{"formula": "Na at the Σ3 symmetric tilt boundary with (111) boundary plane and [1-10] tilt axis in fcc Cu", "case": "solute on the Cu site 2.1 Å away from the interface plane, boundary area of 0.66 nm² per solute atom", "xc": "r²SCAN", "remark": "this method missed its lab check", "energy of the segregated solute minus that of the solute on a substitutional site in bulk Cu [eV]": 0.01}
{"formula": "Na at the coincidence interface of Cu(111) with β-Si3N4(0001)", "case": "substituting for Cu 0.7 Å from the interface plane, one solute atom per 0.50 nm², matched at 9:1 surface cells, rotated by 0°, Si3N4 strained by -0.3% and -0.3%", "xc": "r²SCAN", "remark": "not checked against measurements; an idealized interface, with no sites tried inside the Si3N4", "energy of the segregated solute minus that of the solute on a substitutional site in bulk Cu [eV]": -0.36}
{"formula": "Sc at the Cu(111)/TiN(111) coincidence interface with N-terminated TiN", "case": "1 solute per 0.66 nm², 4:3 surface unit cell match, twist angle 30°, TiN strain -2.4% and -2.4%", "xc": "PBEsol", "remark": "not checked against measurements; an idealized interface, with no sites tried inside the TiN; the two sides sheared, so it depends on the coverage", "lowest segregation energy, referenced to a substitutional site in bulk Cu (negative values favour segregation) [eV]": -2.48}
{"formula": "Sb at the Cu(111)/Ta2N(0001) coincidence interface (trigonal Ta2N, Ta-terminated)", "case": "1 solute per 0.72 nm², 13:9 surface unit cell match, twist angle 13.9°, Ta2N strain -1.2% and -1.2%", "xc": "r²SCAN", "remark": "not checked against measurements; an idealized interface, with no sites tried inside the Ta2N", "lowest segregation energy, referenced to a substitutional site in bulk Cu (negative values favour segregation) [eV]": -0.28}